Computed values

Calculations on a neutral N monovacancy (V<sub>N</sub>) (next to 6 Sc) in rhombohedral Sc<sub>3</sub>AlN<sub>4</sub> [R-3m] (supercell size: 32 atoms, reference: pure elements) with r2SCAN+D3(BJ)-ATM yield an energy of formation of 4.48 eV.

Calculations on a neutral Li monovacancy (v<sub>Li</sub>) in cubic Li<sub>6</sub>VCl<sub>8</sub> [Fm-3m] (supercell size: 30 atoms, reference: pure elements) with PBE (remark: doubtful: it includes the strain energy of another functional's geometry) yield an energy of formation of 2.18 eV.

Calculations on a neutral Cu monovacancy (V<sub>Cu</sub>) (site 1 of 2) in tetragonal Cu<sub>2</sub>ZnPbS<sub>4</sub> [I-4] (supercell size: 32 atoms, reference: pure elements) with SevenNet-l3i5 (machine-learned potential) yield an energy of formation of 1.31 eV.

Calculations on a neutral H interstitial (H<sub>i</sub>) in tetragonal SiC<sub>7</sub> [P-42m] (32-atom supercell at +0.8% equibiaxial strain parallel to (001), C-rich growth conditions) with MACE-MPA-0 (machine-learned potential) yield an energy of formation of 0.89 eV.

With r2SCAN, we obtain for a neutral Si monovacancy (V<sub>Si</sub>) (site 5 of 7) in monoclinic Si<sub>7</sub>Ge [Cm] (32-atom supercell, Ge-rich conditions) (remark: doubtful: the cell, or its vacuum, may be too small for this result) an energy of formation of 3.18 eV.

With PBE, we obtain for neutral antisite Fe on the Pd sublattice (Fe<sub>Pd</sub>) in orthorhombic Fe<sub>2</sub>Pt<sub>3</sub>PdNi<sub>2</sub> [Cmmm] (supercell size: 32 atoms, reference: pure elements) an energy of formation of -0.05 eV.

Calculations on a neutral P monovacancy (V<sub>P</sub>) (site 2 of 2) in trigonal Al<sub>6</sub>P<sub>5</sub>N [P31m] (supercell size: 36 atoms, reference: pure elements) with LDA (remark: doubtful: it includes the strain energy of another functional's geometry) yield an energy of formation of 3.99 eV.

With r2SCAN, we obtain for a neutral Nb monovacancy (V<sub>Nb</sub>) (site 1 of 2) in trigonal TiNb<sub>2</sub>Mo<sub>2</sub>N<sub>5</sub> [P3m1] (supercell size: 40 atoms, reference: pure elements) (remark: doubtful: it includes the strain energy of another functional's geometry) an energy of formation of 2.98 eV.

With PBEsol, we obtain for a neutral B interstitial in WC-type NbN [P-6m2] (36-atom cell, N-rich) an energy of formation of 4.24 eV.

With LDA, we obtain for a neutral Sb vacancy (next to 3 Se and 3 Te) in Sb2Se2Te [R3m] (35-atom cell, from the pure elements) (remark: doubtful: it includes the strain energy of another functional's geometry) an energy of formation of 2.26 eV.

Calculations on neutral antisite Se on the Pd sublattice (Se<sub>Pd</sub>) in monoclinic PtPdSe<sub>2</sub>S<sub>2</sub> [P2<sub>1</sub>/c] (supercell size: 24 atoms, reference: pure elements) with PBE (remark: doubtful: it includes the strain energy of another functional's geometry) yield an energy of formation of 1.68 eV.

Calculations on neutral antisite Zn on the Sn sublattice (Zn<sub>Sn</sub>) in rhombohedral SnZnSe<sub>2</sub> [R3m] (supercell size: 28 atoms, reference: pure elements) with PBE+D3(BJ) yield an energy of formation of 0.19 eV.